Simulation summary

bare Ir(111) surface, surface Ir atom (bonded to 9 Ir, and to Ta of the adsorbate; 0.1 Å above the adsorbate-free surface's top heavy atom) beside intact adsorbed Ta(NMe2)5, at a coverage of 0.98/nm²; RPBE ΔSCF on r2SCAN+rVV10 geometries (remark: its lab check passed, but had no case like this; partly dissociated, with a bond stretched by over 18%); binding energy E_b of the iridium 4f7/2 level with respect to the Fermi energy after calibration to one experimental line: 60.33 eV; Ir 4f7/2 core-level shift with respect to the substrate line: -0.48 eV